First-principles data

According to r²SCAN+rVV10, a SrTa4O11(11-20)/KPrO2(0001) stack has an ideal work of separation (W_sep) of 1.07 J m-2, a shortest interfacial contact distance of 1.83 angstrom and a potential step due to the interface dipole of 3.03 eV. According to r²SCAN+rVV10, a CoGa3(001)/Ir3Ge7(100) stack has an ideal work of separation (W_sep) of 2.50 J m-2, a shortest interfacial contact distance of 2.31 angstrom and a work function difference (CoGa3 minus Ir3Ge7) of 0.0717 eV. According to r²SCAN+rVV10, a K2PtS2(001)/NaF(100) stack has an ideal work of separation (W_sep) of 0.335 J m-2, a shortest interfacial contact distance of 2.52 angstrom and a potential step due to the interface dipole of -0.699 eV. At the r²SCAN+rVV10 level, SrThBr6 in bilayer form shows a work of adhesion (Wad) of 0.440 J m-2, a tangential stiffness of 57.6 GPa/nm and a spacing between the closest atomic planes of the two layers of 1.20 angstrom. According to r²SCAN+rVV10, a MoSe2(0001)/LaYO3(100) stack has an ideal work of separation (W_sep) of 0.458 J m-2, a shortest interfacial contact distance of 3.05 angstrom and a potential step due to the interface dipole of 0.179 eV. At the r²SCAN+rVV10 level, a RuP2(101)/PbSe(100) stack shows an ideal work of separation (W_sep) of 1.06 J m-2, a shortest interfacial contact distance of 2.50 angstrom and a potential step due to the interface dipole of 1.14 eV. According to r²SCAN+rVV10, a Ti3SiC2(0001)/TiSe2(0001) stack has an ideal work of separation (W_sep) of 2.75 J m-2, a shortest interfacial contact distance of 2.45 angstrom and a work function difference (Ti3SiC2 minus TiSe2) of -0.689 eV. According to r²SCAN+rVV10, a CoS2(100)/AlGaAs2(001) [zincblende (100)] stack (remark: this method failed a lab check: work of separation) has an ideal work of separation (W_sep) of 0.795 J m-2. At the r²SCAN+rVV10 level, a Ta2C(01-11)/Nb2O5(100) stack (remark: this method failed a lab check: work of separation) shows an ideal work of separation (W_sep) of 2.61 J m-2. At the r²SCAN+rVV10 level, a ScPd3(100)/cubic TaN(100) stack shows an ideal work of separation (W_sep) of 2.78 J m-2, a shortest interfacial contact distance of 2.39 angstrom and a work function difference (ScPd3 minus TaN) of 1.66 eV. At the r²SCAN+rVV10 level, a SrS(100)/SrIn2O4(001) stack shows an ideal work of separation (W_sep) of 0.825 J m-2, a shortest interfacial contact distance of 2.45 angstrom and a potential step due to the interface dipole of -0.485 eV. At the r²SCAN+rVV10 level, Pt3Sn(111) on a polar orthorhombic hafnia-structured ZrO2(210) substrate (remark: this method failed a lab check: a work of adhesion's change between two substrates) shows a separation work of 1.28 J m-2, a work of adhesion Wad (at most 2γ_metal) of 1.28 J m-2 and a θc of 105 °. At the r²SCAN+rVV10 level, a LaBi(100)/AlF3(10-14) stack (remark: this method failed a lab check: work of separation) shows an ideal work of separation (W_sep) of 0.721 J m-2. At the r²SCAN+rVV10 level, a NbP(101)/Ag3Sn(100) stack shows an ideal work of separation (W_sep) of 2.03 J m-2, a shortest interfacial contact distance of 2.45 angstrom and a work function difference (NbP minus Ag3Sn) of 0.0155 eV. According to r²SCAN+rVV10, a RbCl(100)/Ge(100) stack has an ideal work of separation (W_sep) of 0.273 J m-2, a shortest interfacial contact distance of 2.49 angstrom and a potential step due to the interface dipole of -1.34 eV. According to r²SCAN+rVV10, a TiIr3(110)/AlSb(110) stack (remark: this method failed a lab check: work of separation) has an ideal work of separation (W_sep) of 3.11 J m-2. At the r²SCAN+rVV10 level, an IrGe(001)/tetragonal HfO2(001) stack (remark: this method failed a lab check: work of separation) shows an ideal work of separation (W_sep) of 0.863 J m-2. According to r²SCAN+rVV10, Im-3m Na(110) on Pbcn FeAl3Si2(001), fit 2 has an ideal work of separation (W_sep) of 1.51 J m-2, a shortest interfacial contact distance of 3.05 angstrom and a work function difference (Na minus FeAl3Si2) of -1.70 eV. At the r²SCAN+rVV10 level, Pm-3m CuAu3(110) on Ia-3 La2O3(110) (remark: this method failed a lab check: work of separation) shows an ideal work of separation (W_sep) of 1.46 J m-2. At the r²SCAN+rVV10 level, an YGe3(010)/Nb3B2(100) stack shows an ideal work of separation (W_sep) of 3.32 J m-2, a shortest interfacial contact distance of 2.15 angstrom and a work function difference (YGe3 minus Nb3B2) of 0.782 eV. At the r²SCAN+rVV10 level, a TiSi(001)/Co2B(110) stack shows an ideal work of separation (W_sep) of 3.89 J m-2, a shortest interfacial contact distance of 2.21 angstrom and a work function difference (TiSi minus Co2B) of -0.803 eV. At the r²SCAN+rVV10 level, a RbYS2(10-14)/PbSe(110) stack shows an ideal work of separation (W_sep) of 0.456 J m-2, a shortest interfacial contact distance of 2.94 angstrom and a potential step due to the interface dipole of -0.747 eV. At the r²SCAN+rVV10 level, an AgGaSe2(110)/CaF2(111) stack shows an ideal work of separation (W_sep) of 0.358 J m-2, a shortest interfacial contact distance of 1.84 angstrom and a potential step due to the interface dipole of 1.08 eV. At the r²SCAN+rVV10 level, a MoP(0001)/Ca2V2O7(001) stack, lattice match 3 (remark: this method failed a lab check: work of separation) shows an ideal work of separation (W_sep) of 2.15 J m-2.